## Rb₂SiAs₂ (Ibam, #72)
r2SCAN+rVV10 results
energy of formation: -0.58 eV/atom

## tetragonal perovskite TaSrO₂N
DFT-HSE06 results
volume: 12.9 Å³/atom

## MgLi₈Ge (P4/m, #83)
DFT-PBE results
calculated band gap: 0.00 eV

## Rb2MgZnF6 (P4/mmm)
DFT-r2SCAN results
energy of formation: -3.18 eV/atom

## CsMn3Br6 (I4/mmm)
r2SCAN+U+rVV10 results
net moment: 0.00 μB/atom

## Cr₂CoSe₄ (Fd3̄m, #227)
DFT-r2SCAN results
calculated least direct gap: 0.63 eV

## cubic perovskite PbCsBr₃
DD-RSH-CAM with spin-orbit coupling results
calculated band gap: 1.51 eV

## Ir₄NiLa (Ima2, #46)
DFT-r2SCAN results
energy of formation: -0.41 eV/atom